{"compound": "ScCoGa2", "space_group": "Cmcm, orthorhombic", "method": "DFT-r2SCAN", "stiffness matrix element C44 [GPa]": 73.6, "stiffness matrix element C55 [GPa]": 99.4, "stiffness matrix element C66 [GPa]": 23.4}
{"compound": "K3NpF8", "space_group": "I4/mmm", "method": "r2SCAN shifted to the HSE06 gap", "photon energy at which the direct absorption coefficient reaches 1 μm⁻¹ [eV]": 5.31, "computed absorption onset relative to the band gap [eV]": 1.91, "photon energy at which the direct absorption coefficient reaches 10 μm⁻¹ [eV]": 5.75, "direct contribution to the absorption coefficient at 589 nm [per μm]": 0.00, "ideal solar cell efficiency for a 0.5 μm thick absorber with direct absorption only [%]": 0.1}
{"compound": "La2Sc2Sn2O", "space_group": "I4/mmm, tetragonal", "method": "DFT-r2SCAN", "main component Vzz of the EFG tensor at La [×10²¹ V/m²]": 4.73, "electric field gradient asymmetry η at the lanthanum nucleus": 0.00, "size of the La NMR quadrupolar coupling CQ [MHz]": 23.5, "frequency of the uppermost La NQR line [MHz]": 5.04, "main component Vzz of the EFG tensor at Sc [×10²¹ V/m²]": -1.46, "electric field gradient asymmetry η at the scandium nucleus": 0.43}
{"compound": "Dy2CoGa8", "space_group": "P4/mmm, tetragonal", "method": "DFT-r2SCAN", "imaginary part of the interband dielectric function at 3 eV": 19, "imaginary part of the interband dielectric function at 5 eV": 7.0}
{"compound": "Ta2Ni3Pd4", "space_group": "C2/m, monoclinic", "method": "DFT-r2SCAN", "real dielectric function ε1(633 nm)": 8.7, "imaginary part of the dielectric function at 633 nm": 28}
{"compound": "CsSi", "space_group": "I41/acd", "method": "DFT-r2SCAN", "hole effective mass in the ab plane [mₑ]": 1.9, "effective hole mass along the crystallographic c axis [mₑ]": 3.4}
{"compound": "NaNi(CO3)(SO4)", "space_group": "P21", "method": "DFT-HSE06", "computed E_gap [eV]": 2.20}
{"compound": "Mo3MnB4", "space_group": "Pmm2, orthorhombic", "method": "DFT-r2SCAN", "μ_Mn [Bohr magnetons]": 2.64}
{"compound": "V2AuN", "space_group": "R-3m, rhombohedral", "method": "DFT-r2SCAN", "main component Vzz of the EFG tensor at V [×10²¹ V/m²]": 0.11, "electric field gradient asymmetry η at the vanadium nucleus": 0.00, "size of the V NMR quadrupolar coupling CQ [MHz]": 0.141, "frequency of the uppermost V NQR line [MHz]": 0.030, "main component Vzz of the EFG tensor at N [×10²¹ V/m²]": -0.34, "electric field gradient asymmetry η at the nitrogen nucleus": 0.00}
{"compound": "Ca6As2NS", "space_group": "P2_1/c, monoclinic", "method": "DFT-r2SCAN", "partial DOS of Ca 3d states at EF per eV and Ca atom": 0.22, "partial DOS of As 4s states at EF per eV and As atom": 0.014, "partial DOS of As 4p states at EF per eV and As atom": 0.061, "partial DOS of N 2p states at EF per eV and N atom": 0.020, "partial DOS of S 3p states at EF per eV and S atom": 0.022}
{"compound": "Hf4Fe4Si7", "space_group": "I4/mmm, tetragonal", "method": "DFT-r2SCAN", "volume per atom [Å³/atom]": 14.0}
{"compound": "Mn2Ni9Bi", "space_group": "P4/mmm, tetragonal", "method": "DFT-r2SCAN", "Drude plasma frequency [eV]": 4.28, "Fermi velocity vF (rms) [×10⁵ m/s]": 4.02, "product of resistivity and mean free path [×10⁻¹⁶ Ω m²]": 14.0, "smallest intraband plasma frequency [eV]": 4.05, "max. plasma freq. [eV]": 4.39, "figure of merit ρλ along the optimal transport axis [×10⁻¹⁶ Ω m²]": 12.7}